BiNiTaO6 in P42nm by r2SCAN+U → n(Bi 6s) per atom summed over filled states 1.0, normalized first moment of the occupied Bi 6s projected density of states about the VBM -9.15 eV, n(Bi 6p) per atom summed over filled states 1.0, normalized first moment of the occupied Bi 6p projected density of states about the VBM -4.54 eV, n(Ni 3d) per atom summed over filled states 8.2, normalized first moment of the occupied Ni 3d projected density of states about the VBM -2.20 eV
Sc2MnPd in P4/mmm by r²SCAN → n(Sc 3d) per atom summed over filled states 1.9, band center ε_3d − EF of occupied Sc states -1.90 eV, n(Mn 3d) per atom summed over filled states 5.5, band center ε_3d − EF of occupied Mn states -3.09 eV, n(Pd 4d) per atom summed over filled states 9.3, band center ε_4d − EF of occupied Pd states -3.66 eV
Sc2RhAl8 in P4/mmm by r²SCAN → n(Sc 3d) per atom summed over filled states 2.2, band center ε_3d − EF of occupied Sc states -2.13 eV, n(Rh 4d) per atom summed over filled states 8.6, band center ε_4d − EF of occupied Rh states -3.64 eV, n(Al 3p) per atom summed over filled states 2.1, band center ε_3p − EF of occupied Al states -3.63 eV
CuZn2MnSe4 in I-42m by r²SCAN → n(Cu 3d) per atom summed over filled states 9.6, band center ε_3d − EF of occupied Cu states -2.06 eV, n(Zn 3d) per atom summed over filled states 10, band center ε_3d − EF of occupied Zn states -6.78 eV, n(Mn 3d) per atom summed over filled states 5.3, band center ε_3d − EF of occupied Mn states -2.96 eV
C5H6OS2 in P21/c by r2SCAN+rVV10 → n(C 2p) per atom summed over filled states 2.8, normalized first moment of the occupied C 2p projected density of states about the VBM -5.22 eV, n(H 1s) per atom summed over filled states 0.7, normalized first moment of the occupied H 1s projected density of states about the VBM -5.25 eV, n(O 2p) per atom summed over filled states 4.6, normalized first moment of the occupied O 2p projected density of states about the VBM -4.05 eV
C14H18Co2N2O14 in P-1 by r2SCAN+U+rVV10 → n(N 2p) per atom summed over filled states 3.2, normalized first moment of the occupied N 2p projected density of states about the VBM -4.68 eV, n(H 1s) per atom summed over filled states 0.5, normalized first moment of the occupied H 1s projected density of states about the VBM -6.82 eV, n(Co 3d) per atom summed over filled states 7.2, normalized first moment of the occupied Co 3d projected density of states about the VBM -2.23 eV
TaNb2Ru5B2 in P4/mbm by r²SCAN → n(B 2p) per atom summed over filled states 2.4, band center ε_2p − EF of occupied B states -4.71 eV
Sr2Mn(BO3)2 in C2/m by r2SCAN+U → n(Mn 3d) per atom summed over filled states 5.2, normalized first moment of the occupied Mn 3d projected density of states about the VBM -2.20 eV, n(B 2p) per atom summed over filled states 1.0, normalized first moment of the occupied B 2p projected density of states about the VBM -5.39 eV, n(O 2p) per atom summed over filled states 5.1, normalized first moment of the occupied O 2p projected density of states about the VBM -3.67 eV
LiPb2IO6 in C2/m by r²SCAN → n(O 2p) per atom summed over filled states 5.0, normalized first moment of the occupied O 2p projected density of states about the VBM -2.38 eV
TlCoScF6 in C2/m by r2SCAN+U → n(Sc 3d) per atom summed over filled states 1.0, normalized first moment of the occupied Sc 3d projected density of states about the VBM -4.86 eV, n(F 2p) per atom summed over filled states 5.6, normalized first moment of the occupied F 2p projected density of states about the VBM -4.12 eV
MgRh4Si6 in I-42m by r²SCAN → n(Rh 4d) per atom summed over filled states 8.4, band center ε_4d − EF of occupied Rh states -4.02 eV, n(Si 3p) per atom summed over filled states 2.7, band center ε_3p − EF of occupied Si states -4.14 eV
NaCd2InTe4 in I-42m by r2SCAN+rVV10 → n(Cd 4d) per atom summed over filled states 10, normalized first moment of the occupied Cd 4d projected density of states about the VBM -8.16 eV, n(In 5s) per atom summed over filled states 1.1, normalized first moment of the occupied In 5s projected density of states about the VBM -5.83 eV, n(In 5p) per atom summed over filled states 1.7, n(Te 5s) per atom summed over filled states 1.8
Y2TaPt4Ga3 in P-4m2 by r²SCAN → n(Ga 4s) per atom summed over filled states 1.2, band center ε_4s − EF of occupied Ga states -7.29 eV, n(Ga 4p) per atom summed over filled states 2.4, band center ε_4p − EF of occupied Ga states -3.50 eV
TaCo2Cu in P4/mmm by r²SCAN → n(Ta 5d) per atom summed over filled states 4.1, band center ε_5d − EF of occupied Ta states -3.64 eV, n(Co 3d) per atom summed over filled states 8.0, band center ε_3d − EF of occupied Co states -2.17 eV, n(Cu 3d) per atom summed over filled states 9.6, band center ε_3d − EF of occupied Cu states -3.80 eV
LaMgAuSn in F-43m by r²SCAN → n(Sn 5s) per atom summed over filled states 1.5, band center ε_5s − EF of occupied Sn states -7.38 eV, n(Sn 5p) per atom summed over filled states 3.2, band center ε_5p − EF of occupied Sn states -2.19 eV
Tl3AsS3 in R3m by r2SCAN+rVV10 → n(S 3p) per atom summed over filled states 4.5, normalized first moment of the occupied S 3p projected density of states about the VBM -2.20 eV
TbMo2SbO9 in C2/c by r²SCAN → n(Sb 5p) per atom summed over filled states 1.5, normalized first moment of the occupied Sb 5p projected density of states about the VBM -3.11 eV, n(O 2p) per atom summed over filled states 4.8, normalized first moment of the occupied O 2p projected density of states about the VBM -2.60 eV
Na4In3RuO8 in R-3m by r²SCAN → n(O 2p) per atom summed over filled states 5.0, normalized first moment of the occupied O 2p projected density of states about the VBM -3.96 eV
Sc6SnAs2Te3 in C2/m by r²SCAN → n(Te 5p) per atom summed over filled states 4.7, band center ε_5p − EF of occupied Te states -4.01 eV
BaAg2GaTe4 in I-42m by r2SCAN+rVV10 → n(Ga 4p) per atom summed over filled states 2.0, n(Te 5s) per atom summed over filled states 1.8, band center ε_5s − EF of occupied Te states -10.90 eV, n(Te 5p) per atom summed over filled states 4.7, band center ε_5p − EF of occupied Te states -2.26 eV
Zn4MnSe5 in Cm by r²SCAN → n(Zn 3d) per atom summed over filled states 10, normalized first moment of the occupied Zn 3d projected density of states about the VBM -6.48 eV, n(Mn 3d) per atom summed over filled states 5.3, normalized first moment of the occupied Mn 3d projected density of states about the VBM -2.52 eV, n(Se 4p) per atom summed over filled states 5.2, normalized first moment of the occupied Se 4p projected density of states about the VBM -2.55 eV
BaMgZnS3 in Cmcm by r²SCAN → n(Ba 5p) per atom summed over filled states 6.0, normalized first moment of the occupied Ba 5p projected density of states about the VBM -12.22 eV, n(Zn 3d) per atom summed over filled states 10, normalized first moment of the occupied Zn 3d projected density of states about the VBM -6.24 eV, n(S 3p) per atom summed over filled states 5.4, normalized first moment of the occupied S 3p projected density of states about the VBM -1.86 eV
Mg2MnWO6 in R3 by r2SCAN+U → n(Mn 3d) per atom summed over filled states 5.2, normalized first moment of the occupied Mn 3d projected density of states about the VBM -2.26 eV, n(W 5d) per atom summed over filled states 3.0, normalized first moment of the occupied W 5d projected density of states about the VBM -5.61 eV, n(O 2p) per atom summed over filled states 5.2, normalized first moment of the occupied O 2p projected density of states about the VBM -3.65 eV
BiIn2SbO8 in Cmmm by r²SCAN → n(O 2p) per atom summed over filled states 4.9, normalized first moment of the occupied O 2p projected density of states about the VBM -2.26 eV
CuGaCrO4 in P4122 by r2SCAN+U → n(Cr 3d) per atom summed over filled states 4.1, normalized first moment of the occupied Cr 3d projected density of states about the VBM -2.15 eV, n(O 2p) per atom summed over filled states 5.0, normalized first moment of the occupied O 2p projected density of states about the VBM -3.56 eV
InSbTe3 in Pnma by r2SCAN+rVV10 → n(Te 5s) per atom summed over filled states 1.8, normalized first moment of the occupied Te 5s projected density of states about the VBM -10.72 eV, n(Te 5p) per atom summed over filled states 4.3, normalized first moment of the occupied Te 5p projected density of states about the VBM -2.19 eV
YPd6As4 in P-6m2 by r²SCAN → n(Y 4d) per atom summed over filled states 2.0, band center ε_4d − EF of occupied Y states -3.15 eV, n(Pd 4d) per atom summed over filled states 9.2, band center ε_4d − EF of occupied Pd states -3.55 eV, n(As 4s) per atom summed over filled states 1.6, band center ε_4s − EF of occupied As states -11.89 eV
LaMg3Zn2 in C2/m by r²SCAN → n(La 5d) per atom summed over filled states 2.9, band center ε_5d − EF of occupied La states -1.26 eV, n(La 4f) per atom summed over filled states 0.1, band center ε_4f − EF of occupied La states -1.00 eV, n(Zn 3d) per atom summed over filled states 10, band center ε_3d − EF of occupied Zn states -7.20 eV
La2Pd3Ge5 in Ibam by r²SCAN → n(Ge 4s) per atom summed over filled states 1.4, band center ε_4s − EF of occupied Ge states -8.82 eV, n(Ge 4p) per atom summed over filled states 2.7, band center ε_4p − EF of occupied Ge states -3.38 eV
Ba6Ca2Ru3TaO18 in P3m1 by r²SCAN → n(Ba 5p) per atom summed over filled states 5.9, normalized first moment of the occupied Ba 5p projected density of states about the VBM -11.67 eV, n(Ru 4d) per atom summed over filled states 5.6, normalized first moment of the occupied Ru 4d projected density of states about the VBM -4.31 eV, n(Ta 5d) per atom summed over filled states 2.4, normalized first moment of the occupied Ta 5d projected density of states about the VBM -4.12 eV
Ba2CeCdSe5 in Cmc21 by r2SCAN+rVV10 → n(Ba 5p) per atom summed over filled states 6.0, normalized first moment of the occupied Ba 5p projected density of states about the VBM -12.13 eV, n(Ce 5d) per atom summed over filled states 2.2, n(Ce 4f) per atom summed over filled states 1.0, normalized first moment of the occupied Ce 4f projected density of states about the VBM -0.79 eV, n(Cd 4d) per atom summed over filled states 10
NaBi2RhO6 in R3 by r²SCAN → n(O 2p) per atom summed over filled states 4.9, normalized first moment of the occupied O 2p projected density of states about the VBM -3.67 eV